At the HSE06 level, tetragonal Zr$_2$As [I4/mmm] (at 8 GPa) (remark: without LO-TO splitting) shows a highest optical phonon frequency at Γ of 297 1/cm.
At the HSE06+D3(BJ) level, Hf2PtS5Se [P3m1] (+2% uniaxial strain along [1-100], other dimensions held) (remark: without LO-TO splitting) shows a highest optical phonon frequency at Γ of 353 1/cm.
At the r2SCAN+D3(BJ) level, 1T-PtSe2 [P-3m1] (+0.75% shear strain between [11-20] and [0001]) (remark: without LO-TO splitting) shows a highest optical phonon frequency at Γ of 228 1/cm.
According to PBEsol, orthorhombic La$_2$S$_2$Te [Immm] (remark: without LO-TO splitting) has a highest optical phonon frequency at Γ of 263 1/cm.
At the BEEF-vdW level, TiCo3B [Pm-3m] (on the lattice of ZrCo3B) (remark: without LO-TO splitting) shows a highest optical phonon frequency at Γ of 651 1/cm.
According to PET-MAD-S 1.6 (machine-learned potential), tetragonal AgCuIn [I4mm] (-4.5% biaxial strain in the (100) plane, other dimensions held) (remark: without LO-TO splitting) has a highest optical phonon frequency at Γ of 200 1/cm.
According to HSEsol, trigonal TaSi$_2$C$_3$ [P3m1] (+2% uniaxial strain along [0001]) (remark: without LO-TO splitting) has a highest optical phonon frequency at Γ of 795 1/cm.
According to PBEsol, Rb3WO3F3 [R3] (+1.5% shear strain between [1-100] and [11-20]) (remark: without LO-TO splitting) has a highest optical phonon frequency at Γ of 899 1/cm.